Calculations on the band of the bend of CH bonded to two C (the 5th highest in wavenumber of 8 such; one mode per cell) at the reacting site after the step O-H* + SiPh(OMe)3 → O-SiPh(OMe)2* + MeOH on α-cristobalite SiO2(101) with a single-silanol density of 4.9 nm⁻² (computational cell 1.6 nm² in area) with rev-vdW-DF2 (remark: such values missed their lab check in r2SCAN+rVV10; the product may have lower forms) yield a harmonic frequency ω of 905 cm⁻¹.